According to PBE, L12-ordered Fe₃Pt has a magnetic moment per atom of 2.16 μB/atom. In experiments on it, the saturation moment per atom is 2.24 μB (Cu3Au type, 0 K, ordered state). According to HSE06, FeHfO3 (R-3) has a magnetic moment per atom of 0.80 μB/atom. According to PBE, RhCu (P-6m2) (remark: doubtful) has a magnetic moment per atom of 0.26 μB/atom. At the PBE level, HfVO₄ (R3̄m, #166) shows a magnetic moment per atom of 0.17 μB/atom. At the r²SCAN level, Sr₂FeTl₂O₆ (I4/mmm, #139) shows a magnetic moment per atom of 0.00 μB/atom. According to PBE, gamma′-Fe₃PdN (under biaxial strain of +2.4% in the (001) plane) has a magnetic moment per atom of 1.66 μB/atom. According to optB86b-vdW, PbVO₃ (P4mm, #99) (alternating spin-up and spin-down (100) planes) has a magnetic moment per atom of 0.00 μB/atom. According to PBE+U, KSrCrO3 (Cmce) has a magnetic moment per atom of 0.00 μB/atom. At the WC level, CoNiGe (P3m1) shows a magnetic moment per atom of 0.14 μB/atom. At the PBEsol level, NiHgF₃ (Pm3̄m, #221) (alternating spin-up and spin-down (110) planes) shows a magnetic moment per atom of 0.00 μB/atom. At the r²SCAN level, MnCoAs (P4/nmm) shows a magnetic moment per atom of 1.07 μB/atom. According to PBEsol, Ni₂ReSn (Fm3̄m, #225) (in the Ni₂MnSn lattice) has a magnetic moment per atom of 0.27 μB/atom. According to r²SCAN+rVV10, FeCo₂Ni (C2/m, #12) (+3% strain applied along the [010] axis) has a magnetic moment per atom of 1.79 μB/atom. According to optB86b-vdW, ReRu (Pm3̄m, #221) has a magnetic moment per atom of 0.16 μB/atom. At the LDA (VWN) level, RhPt2Ni (P3m1) shows a magnetic moment per atom of 0.42 μB/atom. At the PBE level, FeCoB (Ima2, #46) (under biaxial strain of -3% in the (001) plane) shows a magnetic moment per atom of 0.99 μB/atom.